DFT results

wurtz-stannite AgCd₂GaS₄ was studied in r²SCAN, for one domain at 0 K, where its size of the longitudinal piezoelectric coefficient d along c equals 7.5 pC/N. Within r²SCAN, for one domain at 0 K, Gd2Mo3O12 in P-421m is found to have a size of the longitudinal piezoelectric coefficient d along c of 0.0 pC/N. Within r²SCAN+U, for one domain at 0 K, åkermanite-type Sr₂CoSi₂O₇ is found to have a size of the longitudinal piezoelectric coefficient d along c of 0.0 pC/N. Within r²SCAN+U, for one domain at 0 K, monoclinic CaLaFeSnO₆ in No. 4 is found to have a size of the longitudinal piezoelectric coefficient d along c of 0.0 pC/N. Within r²SCAN+rVV10, for one domain at 0 K, NaErTi2O6 in Pmn21 is found to have a size of the longitudinal piezoelectric coefficient d along c of 5.3 pC/N. CdZn4O5 in I-4m2 was studied in r²SCAN, for one domain at 0 K, where its size of the longitudinal piezoelectric coefficient d along c equals 0.0 pC/N. LiMnVF6 in P321 was studied in r²SCAN+U, for one domain at 0 K, where its size of the longitudinal piezoelectric coefficient d along c equals 0.0 pC/N. orthorhombic Cs₂TeS₂ in No. 36 was studied in r²SCAN+rVV10, for one domain at 0 K, where its size of the longitudinal piezoelectric coefficient d along c equals 11.2 pC/N. orthorhombic Hg₂BeTe₃ in No. 36 was studied in r²SCAN, for one domain at 0 K, where its size of the longitudinal piezoelectric coefficient d along c equals 0.7 pC/N. tetragonal Ca₄MnTe₅ in No. 82 was studied in r²SCAN+rVV10, for one domain at 0 K, where its size of the longitudinal piezoelectric coefficient d along c equals 0.0 pC/N. Within PBEsol, for one domain at 0 K, wurtzite gallium nitride is found to have a size of the longitudinal piezoelectric coefficient d along c of 2.7 pC/N. 2H-aluminum nitride was studied in r²SCAN, for one domain at 0 K, where its size of the longitudinal piezoelectric coefficient d along c equals 5.0 pC/N. tetragonal Cd₃BeSe₄ in No. 121 was studied in r²SCAN, for one domain at 0 K, where its size of the longitudinal piezoelectric coefficient d along c equals 0.0 pC/N. orthorhombic ScGaO₃ in No. 33 was studied in r²SCAN+rVV10, for one domain at 0 K, where its size of the longitudinal piezoelectric coefficient d along c equals 2.9 pC/N. Within r²SCAN, for one domain at 0 K, orthorhombic lithium iron silicate in No. 31 is found to have a size of the longitudinal piezoelectric coefficient d along c of 12.1 pC/N. chalcopyrite CuGaS2 in I-42d was studied in r²SCAN, for one domain at 0 K, where its size of the longitudinal piezoelectric coefficient d along c equals 0.0 pC/N. monoclinic Gd₄Al₄O₁₁ in No. 6 was studied in r²SCAN+rVV10, for one domain at 0 K, where its size of the longitudinal piezoelectric coefficient d along c equals 0.1 pC/N. tetragonal Cd₅OS₄ in No. 119 was studied in r²SCAN+rVV10, for one domain at 0 K, where its size of the longitudinal piezoelectric coefficient d along c equals 0.0 pC/N.